{"formula": "zinc-blende beryllium polonide", "case": "temperature: 600, bands: hse06, carriers: electrons, doping: 19", "xc": "phonons at Γ and the response to a field (r2SCAN)", "static relative permittivity supplied to AMSET": 9.7, "effective polar-optical-phonon (POP) energy [meV]": 57}
{"formula": "Cu2 Li1 Ta1 Te4", "sg": "No. 111", "case": "temperature: 600, bands: hse06, carriers: holes, doping: 19", "xc": "phonons at Γ and the response to a field (r2SCAN+rVV10)", "static relative permittivity supplied to AMSET": 7.5, "effective polar-optical-phonon (POP) energy [meV]": 28}
{"formula": "RaTaNbSe4", "sg": "Pbcm", "xc": "phonons at Γ and the response to a field (r2SCAN)", "static relative permittivity supplied to AMSET": 15.6, "effective polar-optical-phonon (POP) energy [meV]": 11}
{"formula": "Ba4 P2 Pt1", "sg": "No. 122", "case": "temperature: 600, bands: hse06, carriers: electrons, doping: 19", "xc": "phonons at Γ and the response to a field (r2SCAN+rVV10)", "static relative permittivity supplied to AMSET": 27.0, "effective polar-optical-phonon (POP) energy [meV]": 21}
{"formula": "La1 O1 S1", "sg": "No. 64", "xc": "phonons at Γ and the response to a field (r2SCAN)", "static relative permittivity supplied to AMSET": 15.3, "effective polar-optical-phonon (POP) energy [meV]": 45}
{"formula": "Al1 Cu1 Hg2 Te4", "sg": "No. 121", "case": "temperature: 600, bands: hse06, carriers: electrons, doping: 19", "xc": "phonons at Γ and the response to a field (r2SCAN)", "static relative permittivity supplied to AMSET": 17.8, "effective polar-optical-phonon (POP) energy [meV]": 11}
{"formula": "H1 Na3 Te1", "sg": "No. 194", "xc": "phonons at Γ and the response to a field (r2SCAN)", "static relative permittivity supplied to AMSET": 11.9, "effective polar-optical-phonon (POP) energy [meV]": 28}
{"formula": "Bi4 Pb7 Se13", "sg": "No. 12", "xc": "phonons at Γ and the response to a field (r2SCAN+rVV10)", "static relative permittivity supplied to AMSET": 96.0, "effective polar-optical-phonon (POP) energy [meV]": 17}